{"formula": "chalcopyrite copper aluminum selenide", "experiment": "band gap = 2.6 eV", "xc": "HSE06", "calculated band gap [eV]": 2.3}
{"formula": "HgSbP", "sg": "P3m1, trigonal", "xc": "r2SCAN+rVV10", "density [g/cm³]": 8.17, "energy above competing phases [meV/atom]": 122, "cohesive energy [eV/atom]": 2.24, "states at Fermi level [per eV per atom]": 0.26}